crystal & symmetry & system & expt. & method & remark & result \\
\hline
TiTa2W3 & P2/m & - & - & PBE & - & unit-cell parameter a 2.801 angstrom; length of lattice vector b 4.538 angstrom; lattice parameter c 7.900 angstrom; mass density 15.90 g/cm³; mean nearest-neighbour distance 2.765 angstrom; interaxial angle β in the conventional cell 90.48 degrees \\
(001) FeSi-type CrSi surface & - & 6.8 Å film & - & PBEsol & doubtful & surface formation energy 2.48 J m-2 \\
LaRh$_{3}$B & Pm-3m & P dopant on a B site, 1 in 8 & - & PBEsol & doubtful & N(E) within ~0.4 eV of E$_{F}$ 0.455 states/eV per atom \\
Pt$_{3}$PdGe$_{2}$Si$_{2}$ & Pm & neutral Ge vacancy defect (next to 1 Pd, 5 Pt and 2 Si), 32-atom cell & - & PBE & - & N(E) within ~0.4 eV of E$_{F}$ 0.251 states/eV per atom \\
ordered Sn$_{0.5}$Ge$_{0.5}$O & P4mm & - & - & HSEsol & - & theoretical energy gap 1.51 eV \\
BiSi$_{2}$NbO$_{8}$ & I-4m2 & P dopant on an O site (2-fold site), 1 in 24 & - & PBEsol & - & substitutional energy 6.51 eV \\
ScRuP & P-62m & neutral Sc vacancy, 27-atom cell, from the pure elements & - & LDA & doubtful: it includes the strain energy of another functional's geometry & defect formation enthalpy ΔH$_{f}$ 4.08 eV \\
ZrWN$_{2}$O$_{2}$ & Pc & - & - & LAK & doubtful: it includes the strain energy of another functional's geometry & formation energy per atom -1.91 eV atom⁻¹ \\
ordered Sn$_{0.375}$Si$_{0.125}$Ge$_{0.5}$ & P-43m & - & - & PBE & - & cell volume per atom 27.8 Å³/atom \\
scotlandite (PbSO$_{3}$) & - & (010) slab, 10.6 Å film & - & HSE06@PBE & - & theoretical smallest valence-to-conduction band gap at the same k-point 4.238 eV \\
ordered Sn$_{0.25}$Si$_{0.5}$Ge$_{0.25}$O$_{2}$ & P-1 & - & - & SevenNet-0 (machine-learned potential) & - & shear sound speed (polycrystalline) 4.874 km s⁻¹; elastic Debye temperature θ$_{D}$ 761.9 K \\
Zn$_{2}$HfO$_{4}$ & I4$_{1}$/amd & P dopant on an O site, 1 in 16 & - & LDA & doubtful & net μ$_{spin}$ per cell 0.333 μB; largest single-site spin moment (m$_{max}$) 0.181 μB \\
ordered Mg$_{0.25}$Cd$_{0.25}$Zn$_{0.5}$O & Pm & - & - & PBEsol+U & - & hole effective mass m$_{h}$* harmonically averaged over directions 0.570 m₀ \\
Ti2WGe6 & C222 & (001) surface, 20.1 Å film & - & PBEsol & - & work function φ 3.99 eV \\
CoPtNi & P2/m & - & - & EAM (force field) & - & cell volume per atom 12.0 Å³/atom \\
ordered Ga$_{0.2}$Al$_{0.8}$Sb & R3m & neutral Ga-on-Al antisite (site 2 of 4), 40-atom cell & Ga0.2Al0.8Sb (alloy, F-43m): band gap 1.49 eV (300 K, cast ingot, p-type 8.6e17 to 2.8e18 cm-3, optical) & PBEsol & - & theoretical largest energy gap near the Fermi level 0.588 eV; theoretical gap between the highest occupied and lowest unoccupied levels 0.588 eV \\